First-principles data

With r2SCAN, we obtain for Sc5Pt (space group C2/m) a Bader volume averaged over Sc sites of 19.6 Å3 and a Bader volume averaged over Pt sites of 35.0 Å3.

With r2SCAN+U, we obtain for Fe15O16 (space group P1) a Bader volume averaged over Fe sites of 9.2 Å3 and a Bader volume averaged over O sites of 12.0 Å3.

Calculations on Rb2S6SnY2 (space group C2/m) with r2SCAN+rVV10 yield a Bader volume averaged over Rb sites of 28.3 Å3, a Bader volume averaged over Y sites of 14.4 Å3, a Bader volume averaged over Sn sites of 14.8 Å3 and a Bader volume averaged over S sites of 32.9 Å3.

With r2SCAN, we obtain for CoFe2Ir9 (space group P4/mmm) a Bader volume averaged over Fe sites of 9.0 Å3, a Bader volume averaged over Co sites of 9.2 Å3 and a Bader volume averaged over Ir sites of 15.3 Å3.

Calculations on Ag4Mg3Zn4 (space group I4/mmm) with r2SCAN yield a Bader volume averaged over Mg sites of 6.1 Å3, a Bader volume averaged over Ag sites of 23.8 Å3 and a Bader volume averaged over Zn sites of 17.1 Å3.

Calculations on Br8CeCsHg2 (space group P-1) with r2SCAN+rVV10 yield a Bader volume averaged over Cs sites of 40.1 Å3, a Bader volume averaged over Ce sites of 20.8 Å3, a Bader volume averaged over Hg sites of 23.8 Å3 and a Bader volume averaged over Br sites of 38.5 Å3.

With r2SCAN+rVV10, we obtain for Ba3Pt4Sb4 (space group Immm) a Bader volume averaged over Ba sites of 26.5 Å3, a Bader volume averaged over Pt sites of 27.9 Å3 and a Bader volume averaged over Sb sites of 26.4 Å3.

With r2SCAN+rVV10, we obtain for Rb6AlAs3 (space group P21/m) a Bader volume averaged over Rb sites of 29.3 Å3, a Bader volume averaged over Al sites of 12.3 Å3 and a Bader volume averaged over As sites of 50.0 Å3.